Computed values

r2SCAN run on TiCu3Al4 (space group P4/mmm) finished: formation energy = -0.24 eV per atom
MACE-MPA-0 (machine-learned potential) run on BaIrNiZn (space group R3m) finished: formation energy = -0.19 eV per atom
LDA run on Mg2STe (space group R3m) (remark: doubtful: it includes the strain energy of another functional's geometry) finished: formation energy = -1.11 eV per atom
LDA run on BaMg4Ga2Si (space group P4/mmm) finished: formation energy = -0.29 eV per atom
MACE-MPA-0 (machine-learned potential) run on La3SnN (space group Imm2) finished: formation energy = -0.90 eV per atom
HSE06 run on BiGaS3 (space group P2_1/m) (remark: doubtful: it includes the strain energy of another functional's geometry) finished: formation energy = -0.55 eV per atom
SevenNet-0 (machine-learned potential) run on TiGeO4 (space group C2/m) finished: formation energy = -2.34 eV per atom
r2SCAN run on BaFeRhP2 (space group I-4m2) finished: formation energy = -0.92 eV per atom